DFT results

Within transition-state theory on HSE06-D3(BJ)//r2SCAN+rVV10, the reaction Si2H6(g) → Si2H5* + H* (dissociative adsorption) at the two atoms of one dimer (bare Si and bare Si) on clean 2×1-reconstructed Si(001) surface with one Sn atom at the nearest like surface site to which the reaction site is not bonded (2.36 nm² cell) (remark: r2SCAN+rVV10 missed its lab check on barriers) is found to have a log10 of the reaction rate per free site in s⁻¹ from the gas at 1 Torr and 600 °C of 4.1, a log10 of the reaction rate per free site in s⁻¹ from the gas at 1 Torr and 800 °C of 3.6, a log10 of the reaction rate per free site in s⁻¹ from the gas at 1 Torr and 1000 °C of 3.3, a log10[k(400 °C)/s⁻¹], starting from the adsorbed state of 9.8, a log10[k(600 °C)/s⁻¹], starting from the adsorbed state of 10.2 and a log10[k(800 °C)/s⁻¹], starting from the adsorbed state of 10.4. Within transition-state theory on ωB97M-V//r2SCAN+rVV10, the etch step (*O)3Si(OH) + HF(g) → (*O)3SiF + H2O(g) (HF replacing OH) on OH-terminated α-cristobalite SiO₂(101) (4.9 single silanols/nm²) (1.63 nm² cell) (remark: r2SCAN+rVV10 missed its lab check on barriers) is found to have a log10 of the reaction rate per free site (s⁻¹) from the gas at 1 Torr and 25 °C of -8.6, a log10 of the reaction rate per free site (s⁻¹) from the gas at 1 Torr and 250 °C of -3.9, a log10 of the reaction rate per free site (s⁻¹) from the gas at 1 Torr and 600 °C of -1.4, a log10 of the kinetic constant in s⁻¹ for the adsorbed molecule passing over the barrier at 25 °C of -7.6, a log10 of the kinetic constant in s⁻¹ for the adsorbed molecule passing over the barrier at 250 °C of 1.0 and a log10 of the kinetic constant in s⁻¹ for the adsorbed molecule passing over the barrier at 600 °C of 5.6. The reaction PH3(g) + Cl* → PH2* + HCl(g) (exchange with a surface group; the two bonds swap partners) at a surface Si atom on (2×1) phase of Cl-covered Si(001) (2.36 nm² cell) was studied in transition-state theory on ωB97M-V//r2SCAN+rVV10 with a CCSD(T) cluster correction (remark: not checked against measurements), where its log10 of the reaction rate per free site in s⁻¹ from the gas at 1 Torr and 400 °C equals -5.2, its log10 of the reaction rate per free site in s⁻¹ from the gas at 1 Torr and 600 °C equals -3.4, its log10 of the reaction rate per free site in s⁻¹ from the gas at 1 Torr and 800 °C equals -2.3 and its log10 of the reaction rate per free site in s⁻¹ from the gas at 1 Torr and 1000 °C equals -1.4. Within transition-state theory on RPBE//r2SCAN+rVV10, the reaction SiH2Cl2(g) → SiHCl2* + H* (dissociative adsorption) at the two atoms of one dimer (bare Ge and bare Ge) on 2×1-reconstructed clean Ge(001) (2.56 nm² cell) (remark: r2SCAN+rVV10 missed its lab check on barriers) is found to have a log10 of the reaction rate per free site in s⁻¹ from the gas at 1 Torr and 300 °C of -5.6, a log10 of the reaction rate per free site in s⁻¹ from the gas at 1 Torr and 400 °C of -4.6 and a log10 of the reaction rate per free site in s⁻¹ from the gas at 1 Torr and 500 °C of -3.8. Within transition-state theory on ωB97M-V//r2SCAN+rVV10, the etch step (*N)2(*NH)SiF + H2O(g) → (*N)(*NH)SiF(OH) + *NH (H2O breaking the Si-N back bond (to *N)) on β-Si3N4(0001) with 6.0 NH2 and 6.0 NH per nm² (1.50 nm² cell) (remark: r2SCAN+rVV10 missed its lab check on barriers; a lower path may exist) is found to have a log10 of the reaction rate per free site (s⁻¹) from the gas at 1 Torr and 25 °C of -36.2, a log10 of the reaction rate per free site (s⁻¹) from the gas at 1 Torr and 250 °C of -20.0, a log10 of the reaction rate per free site (s⁻¹) from the gas at 1 Torr and 600 °C of -11.2, a log10 of the kinetic constant in s⁻¹ for the adsorbed molecule passing over the barrier at 25 °C of -32.8, a log10 of the kinetic constant in s⁻¹ for the adsorbed molecule passing over the barrier at 250 °C of -14.0 and a log10 of the kinetic constant in s⁻¹ for the adsorbed molecule passing over the barrier at 600 °C of -4.0. Within transition-state theory on r2SCAN+rVV10, the etch step NF3(g) → 2 F (each on 1 W) + NF (on 1 O) (NF3 breaking its N-F bond) on bare m-WO₃(001) surface (1.08 nm² cell) (remark: not checked against measurements) is found to have a log10 of the reaction rate per free site (s⁻¹) from the gas at 1 Torr and 25 °C of -4.1, a log10 of the reaction rate per free site (s⁻¹) from the gas at 1 Torr and 250 °C of -1.8, a log10 of the reaction rate per free site (s⁻¹) from the gas at 1 Torr and 600 °C of -0.4, a log10 of the kinetic constant in s⁻¹ for the adsorbed molecule passing over the barrier at 25 °C of -0.3, a log10 of the kinetic constant in s⁻¹ for the adsorbed molecule passing over the barrier at 250 °C of 5.1 and a log10 of the kinetic constant in s⁻¹ for the adsorbed molecule passing over the barrier at 600 °C of 8.0. The reaction SiCl2(g) + H* → SiHCl2* (insertion in a surface bond) at a surface Ge atom next to Ge on (2×1) phase of H-covered Si(001) (2.36 nm² cell) was studied in transition-state theory on r2SCAN+rVV10 (remark: not checked against measurements), where its log10 of the reaction rate per free site in s⁻¹ from the gas at 1 Torr and 400 °C equals 1.4, its log10 of the reaction rate per free site in s⁻¹ from the gas at 1 Torr and 600 °C equals 1.5, its log10 of the reaction rate per free site in s⁻¹ from the gas at 1 Torr and 800 °C equals 1.6, its log10 of the reaction rate per free site in s⁻¹ from the gas at 1 Torr and 1000 °C equals 1.7, its log10[k(400 °C)/s⁻¹], starting from the adsorbed state equals 8.4 and its log10[k(600 °C)/s⁻¹], starting from the adsorbed state equals 9.4. Within transition-state theory on r2SCAN+rVV10, the ligand transfer F* + SiCl4 → Cl* + SiFCl3, which hands Cl to a top Hf atom (originally bonded to 5 F and 3 O) on fluorinated monoclinic HfO2(-111), with 18.3 F per nm² (1.31 nm² cell) (remark: this method missed its lab check on barriers; the starting site has a lower form; the surface is metastable, as it has a lower form) is found to have a log10 of the reaction rate per free site (s⁻¹) from the gas at 1 Torr and 150 °C of -8.3, a log10 of the reaction rate per free site (s⁻¹) from the gas at 1 Torr and 250 °C of -6.7, a log10 of the reaction rate per free site (s⁻¹) from the gas at 1 Torr and 350 °C of -5.5, a log10 of the kinetic constant in s⁻¹ for the adsorbed molecule passing over the barrier at 150 °C of -2.3, a log10 of the kinetic constant in s⁻¹ for the adsorbed molecule passing over the barrier at 250 °C of 0.3 and a log10 of the kinetic constant in s⁻¹ for the adsorbed molecule passing over the barrier at 350 °C of 2.0.